Computed values

compound & system & functional & remark & NQCC C_Q for ¹⁷O [MHz] & η (EFG) \\
\hline
low-density amorphous InGaZnO$_4$ (5.53 g/cm³) & O atom (bonded to 1 In, 1 Ga and 1 Zn; 2.59 Å from the defect) at an O vacancy holding one H (charge -1; as H on metal; the missing O was bonded to 1 Ga and 2 Zn; nearest metals Zn at 1.2 Å, Zn at 1.8 Å, Ga at 1.9 Å, Zn at 3.3 Å and Ga at 3.8 Å) & r²SCAN & such values missed their lab check; a learned potential made the glass; it may ionize in a larger cell; metals trap two of the electrons, and in HSE06 such forms are almost never as stable as charge +1 & 4.78 & 0.48 \\